First-principles data

Compound, Symmetry, Case, Functional, Work function φ [eV]
TaPdPt2, Pmmn, (010) surface, r²SCAN, 5.0
TiV2, "P-3m1, trigonal", (11-20) facet, r2SCAN+rVV10, 4.5
TiRu3O8, "P2_1/c, monoclinic", (111) facet, r²SCAN, 5.7
MgHf2N3, "C2/m, monoclinic", (10-1) facet, r²SCAN, 2.0